Computed values

MACE-MPA-0 (machine-learned potential) run on AuSbTe2 [R3m] finished: Voigt–Reuss–Hill shear modulus = 12.51 GPa, Hill Young's modulus EH = 31.82 GPa, second-order elastic constant C11 = 55.77 GPa, second-order elastic constant C12 = 18.57 GPa, second-order elastic constant C13 = 12.86 GPa, second-order elastic constant C33 = 25.78 GPa
PET-OMat-S (machine-learned potential) run on Ge3C [R3m] finished: Voigt–Reuss–Hill shear modulus = 46.71 GPa, Hill Young's modulus EH = 117.7 GPa, second-order elastic constant C11 = 131.5 GPa, second-order elastic constant C12 = 44.20 GPa, second-order elastic constant C13 = 53.25 GPa, second-order elastic constant C33 = 181.4 GPa
GGA-PBEsol run on In3GaAs2Sb2 [Cm] finished: Voigt–Reuss–Hill shear modulus = 25.22 GPa, Hill Young's modulus EH = 65.11 GPa, Poisson's ratio (Hill) = 0.291, HV (empirical estimate) = 3.808 GPa, longitudinal acoustic velocity (polycrystalline average) = 3.892 km s⁻¹, isotropic aggregate VS = 2.113 km s⁻¹
PET-MAD-S 1.6 (machine-learned potential) run on K4BePAs [R3m] finished: Voigt–Reuss–Hill shear modulus = 8.05 GPa, Hill Young's modulus EH = 21.18 GPa, second-order elastic constant C11 = 33.16 GPa, second-order elastic constant C12 = 12.70 GPa, second-order elastic constant C13 = 8.72 GPa, second-order elastic constant C33 = 46.95 GPa
EAM (force field) run on TiCoCuAl [Pmm2] (remark: doubtful: it relaxed to a cell whose proportions differ from the given one's by over 8%) finished: Voigt–Reuss–Hill shear modulus = 31.93 GPa, Hill Young's modulus EH = 86.78 GPa, Poisson's ratio (Hill) = 0.359, longitudinal acoustic velocity (polycrystalline average) = 5.025 km s⁻¹, isotropic aggregate VS = 2.359 km s⁻¹, Debye temperature from elastic wave velocities = 325.9 K
PET-OMAD-S (machine-learned potential) run on In3Ga2P3As2 [Imm2] finished: Voigt–Reuss–Hill shear modulus = 31.53 GPa, Hill Young's modulus EH = 81.30 GPa
PET-OMAD-S (machine-learned potential) run on InGaAl3B3N8 [Pm] finished: Voigt–Reuss–Hill shear modulus = 120.6 GPa, Hill Young's modulus EH = 306.7 GPa, ω_max(Γ) of the simulation cell = 1087 1/cm, Poisson's ratio (Hill) = 0.272, longitudinal acoustic velocity (polycrystalline average) = 9.141 km s⁻¹, isotropic aggregate VS = 5.118 km s⁻¹
MACE-MPA-0 (machine-learned potential) run on ScBiAlGaO6 [R3] finished: Voigt–Reuss–Hill shear modulus = 67.56 GPa, Hill Young's modulus EH = 174.5 GPa, second-order elastic constant C11 = 276.8 GPa, second-order elastic constant C12 = 134.0 GPa, second-order elastic constant C13 = 70.04 GPa, second-order elastic constant C33 = 194.8 GPa
PET-OMAD-S (machine-learned potential) run on HfSnS4 [Imma] finished: Voigt–Reuss–Hill shear modulus = 28.76 GPa, Hill Young's modulus EH = 70.63 GPa, Poisson's ratio (Hill) = 0.228, longitudinal acoustic velocity (polycrystalline average) = 3.964 km s⁻¹, isotropic aggregate VS = 2.353 km s⁻¹, Debye temperature from elastic wave velocities = 274.1 K
DFT-LDA run on SnSiGe2 [P-4m2] finished: Voigt–Reuss–Hill shear modulus = 46.88 GPa, Hill Young's modulus EH = 114.6 GPa, energy of mixing ΔE_mix (reference states: SnGe and SiGe, both in space group F-43m) = 39.51 meV per atom
GGA-PBE run on GaAl3PSb3 [Amm2] finished: Voigt–Reuss–Hill shear modulus = 32.35 GPa, Hill Young's modulus EH = 80.97 GPa
WC run on PbSb2O6-type strontium metaantimonate [P-31m] finished: Voigt–Reuss–Hill shear modulus = 44.46 GPa, Hill Young's modulus EH = 115.9 GPa, second-order elastic constant C11 = 214.4 GPa, second-order elastic constant C12 = 108.2 GPa, second-order elastic constant C13 = 55.67 GPa, second-order elastic constant C33 = 103.3 GPa
GFN1-xTB (tight binding) run on In2PAs [P3m1] finished: Voigt–Reuss–Hill shear modulus = 19.52 GPa, Hill Young's modulus EH = 52.88 GPa, second-order elastic constant C11 = 88.09 GPa, second-order elastic constant C12 = 48.81 GPa, second-order elastic constant C13 = 40.57 GPa, second-order elastic constant C33 = 109.5 GPa
GGA-PBEsol run on molybdic anhydride (MoO3) [Cmcm] finished: Voigt–Reuss–Hill shear modulus = 52.15 GPa, Hill Young's modulus EH = 135.2 GPa, Poisson's ratio (Hill) = 0.297, longitudinal acoustic velocity (polycrystalline average) = 6.525 km s⁻¹, isotropic aggregate VS = 3.508 km s⁻¹, Debye temperature from elastic wave velocities = 482.7 K; vs observed: MoO3 (Pnma): Debye temperature 340 K (calorimetric, specific heat)
PET-MAD-S 1.6 (machine-learned potential) run on RbKTiCl6 [F-43m] finished: Voigt–Reuss–Hill shear modulus = 7.71 GPa, Hill Young's modulus EH = 19.74 GPa, ω_max(Γ) of the simulation cell = 327.0 1/cm, Poisson's ratio (Hill) = 0.280, longitudinal acoustic velocity (polycrystalline average) = 3.103 km s⁻¹, isotropic aggregate VS = 1.715 km s⁻¹
SevenNet-l3i5 (machine-learned potential) run on Na2BrCl [P4/mmm] finished: Voigt–Reuss–Hill shear modulus = 11.62 GPa, Hill Young's modulus EH = 29.44 GPa, energy of mixing ΔE_mix (reference states: NaBr and NaCl, both in space group Fm-3m) = 11.38 meV per atom, Poisson's ratio (Hill) = 0.266, longitudinal acoustic velocity (polycrystalline average) = 3.717 km s⁻¹, isotropic aggregate VS = 2.098 km s⁻¹